| Crystal | Symmetry | Theory | Remark | Heat of formation [eV/atom] | lab value |
|---|---|---|---|---|---|
| SrPbSb2O4Cl2 | #38 | r2SCAN+rVV10 | - | -1.95 | - |
| alpha-aluminum fluoride | #167 | MS2 | doubtful: it includes the strain energy of another functional's geometry | -3.44 | formation enthalpy -1510.4 kJ/mol (hexagonal, 298 K) |
| ordered Ti5Al0.5Ga0.5 | #12 | WC | doubtful: it includes the strain energy of another functional's geometry | -0.18 | - |
| LiBaTlSb2 (lithium barium thallium antimonide) | #119 | DFT-PBEsol | - | -0.60 | - |
| In2AlNSb2 | #119 | DFT-PBEsol | - | 0.16 | - |
| ZrNiP (zirconium nickel phosphide) | #187 | DFT-PBEsol | - | -1.26 | - |
| Ru3Al2Si (ruthenium aluminum silicide) | #65 | DFT-PBEsol | - | -0.72 | - |
| intermetallic WRuIrCu | #47 | r2SCAN+rVV10 | - | 0.06 | - |
| Sc2TiN3 (scandium titanium nitride) | #139 | vdW-DF-C09 | doubtful: it includes the strain energy of another functional's geometry | -2.39 | - |
| intermetallic ScRuRhGa | #216 | DFT-PBEsol | - | -0.70 | - |
| Ti3Fe6InGa2 | Immm | DFT-r2SCAN | doubtful | -0.14 | - |
| W3Mo | Ama2 | TPSS | doubtful: it includes the strain energy of another functional's geometry | 0.10 | - |